* AsBC2 (Pmm2, orthorhombic), neutral B monovacancy, biaxially strained by +1% in the (100) plane, cell of 32 atoms: GGA-PBE D(E) averaged from about 0.4 eV below to about 0.4 eV above E_F 0.114 states/eV per atom
* bcc Fe (Im-3m), Co substituting for Fe, 1 in 32: GGA-PBE D(E) averaged from about 0.4 eV below to about 0.4 eV above E_F 0.899 states/eV per atom, electron spin polarization in an energy window around E_F 29.54 %, cell spin magnetic moment 70.15 μB, maximum atom-resolved spin moment 2.317 μB